MnRhAs [P63mc] by MS1 (remark: doubtful: it includes the strain energy of another functional's geometry) → enthalpy of formation -0.42 eV/atom
SrAuSi [P-6m2], Cd substituting for Au, 1 in 8 by DFT-HSE06 → electronic density of states near the Fermi level (within about 0.4 eV) 0.406 states/eV per atom
RbSO2H [C2/m], neutral Rb vacancy (5-fold site), 40-atom cell, from the pure elements by DFT (LDA) (remark: doubtful: it includes the strain energy of another functional's geometry) → E$_{form}$ 4.49 eV
indium tin molybdenum oxide In$_{2}$SnMoO$_{8}$ [Cmmm], (010) facet, 10.4 Å film by HSE12 → computed smallest direct gap 2.729 eV
BaLaNO [R3m] by DFT-HSE06 → average volume per atom 19.8 Å³ per atom
Zr2AuB2 [Cmmm], (110) surface, 9.1 Å film by PET-MAD-S 1.6 (machine-learned potential) → surface energy 2.50 J/m2
intermetallic LaRhAl$_{11}$ [P$\bar{1}$], neutral aluminum vacancy (V$_\text{Al}$) (next to 10 Al), 26-atom cell by MS1 → electronic density of states near the Fermi level (within about 0.4 eV) 0.379 states/eV per atom
strontium gallium silicide SrGaSi [P$\bar{6}$m2], (11$\bar{2}$0) facet, 22.9 Å film by DFT-HSE06 → work function φ 3.73 eV